Computed values

[r²SCAN ΔSCF on r²SCAN+rVV10 geometries] β-Si3N4(0001) with 6.0 OH and 6.0 NH per nm², Zr atom (in C12H33N4Zr; bonded to 4 N, and to O of the surface) of reacted Zr(NEtMe)4 (turned into C12H33N4Zr (with H from the slab, on O)), coverage 0.67 per nm² (remark: not checked against measurements; the surface is metastable, as it has a lower form; other products may be lower; less sure for a transition metal in a compound): core-level Zr 3d5/2 binding-energy shift (relative to Zr bonded to 4 N in gaseous Zr(NEtMe)4) = 0.55 eV, initial-state part of the Zr 3d5/2 shift (relative to Zr bonded to 4 N in gaseous Zr(NEtMe)4) = 1.32 eV, final-state (screening) part of the Zr 3d5/2 shift (relative to Zr bonded to 4 N in gaseous Zr(NEtMe)4) = -0.77 eV
[r²SCAN ΔSCF on r²SCAN+rVV10 geometries] hydroxylated monoclinic ZrO2(-111), with 4.5 bridging OH per nm², surface Zr atom (bonded to 6 O, and to N of the adsorbate; 1.5 Å below the adsorbate-free surface's top heavy atom) beside intact adsorbed HNMe2, coverage 0.75 per nm² (remark: its lab check passed, but had no case like this; less sure for a transition metal in a compound): Zr 3d5/2 chemical shift referenced to the substrate's own Zr 3d5/2 line = -0.27 eV, initial-state contribution to the substrate-referenced zirconium 3d5/2 binding-energy shift = -0.36 eV, final-state contribution to the Zr 3d5/2 core-level shift relative to the substrate peak = 0.09 eV
[r²SCAN ΔSCF on r²SCAN+rVV10 geometries] TiSi2(001) (Strukturbericht C54, clean surface), Zr atom (bonded to 3 N and 5 C, and to Si of the surface) of intact adsorbed ZrCp(NMe2)3, adsorbed at an areal density of 0.64/nm² (remark: not checked against measurements; the thin slab distorts; the surface is metastable, as it has a lower form; at best metastable, as a reacted form is lower; less sure for a transition metal in a compound): core-level Zr 3d5/2 binding-energy shift (relative to Zr bonded to 3 N and 5 C in gaseous ZrCp(NMe2)3, after adding the adsorbate-free surface's work function) = -0.64 eV, initial-state part of the Zr 3d5/2 shift (relative to Zr bonded to 3 N and 5 C in gaseous ZrCp(NMe2)3, after adding the adsorbate-free surface's work function) = 2.28 eV, final-state (screening) part of the Zr 3d5/2 shift (relative to Zr bonded to 3 N and 5 C in gaseous ZrCp(NMe2)3, after adding the adsorbate-free surface's work function) = -2.92 eV
[r²SCAN ΔSCF on r²SCAN+rVV10 geometries] clean Al(111) surface, Zr atom (bonded to 3 N and 5 C, and to Al of the surface) of intact adsorbed ZrCp(NMe2)3, adsorbed at an areal density of 0.91/nm² (remark: not checked against measurements; partly dissociated, with a bond stretched by over 18%; less sure for a transition metal in a compound): core-level Zr 3d5/2 binding-energy shift (relative to Zr bonded to 3 N and 5 C in gaseous ZrCp(NMe2)3, after adding the adsorbate-free surface's work function) = -0.65 eV, initial-state part of the Zr 3d5/2 shift (relative to Zr bonded to 3 N and 5 C in gaseous ZrCp(NMe2)3, after adding the adsorbate-free surface's work function) = 2.13 eV, final-state (screening) part of the Zr 3d5/2 shift (relative to Zr bonded to 3 N and 5 C in gaseous ZrCp(NMe2)3, after adding the adsorbate-free surface's work function) = -2.78 eV